When thermal ALD of Mo on Mo(110) from Mo(PhMe)2, then O3, then H2 (doses: 10 Pa for 2 s then 100 Pa for 10 s then 100 Pa for 10 s, with 5 s purges) is calculated with a mean-field microkinetic model on RPBE//rev-vdW-DF2 (worse than guessing on published processes) (remark: this model missed its lab check; depends on steps whose barriers are unknown; the model has no sink for the precursor's carbon, so any that stays limits growth; saturation is unsure, as dense layers rebuild the surface; no growth of Mo, with solid Mo4O11 favoured; that may be false, as this functional puts deposition too far uphill), the net growth per cycle (GPC) of Mo at 100 °C is 0.00 atoms/nm², the net growth per cycle (GPC) of Mo at 200 °C is 0.00 atoms/nm² and the net growth per cycle (GPC) of Mo at 300 °C is 0.00 atoms/nm².